Computed values

HSE06 ΔSCF on r2SCAN geometries gives an O atom (of a hydroxyl; neighbours Zn at 1.99 Å (which has 5 O), Zn at 2.00 Å (4 O), In at 2.24 Å (7 O); H at 0.984 Å; 0.98 Å from the defect) at interstitial H (charge -1; as a hydroxyl; nearest metals Ga at 2.4 Å, Zn at 2.5 Å, Zn at 2.6 Å, In at 2.7 Å and In at 2.8 Å) in amorphous InGaZnO4 (cooled at 3 K/ps) (remark: a learned potential made the glass; metals trap two of the electrons, and in HSE06 such forms are almost never as stable as charge +1; includes a lasting rearrangement of the glass; without the cell's charged background, about 0.2 eV higher per unit of positive charge) a XPS chemical shift ΔEb of the O 1s level relative to its mean in the defect-free film of 1.02 eV.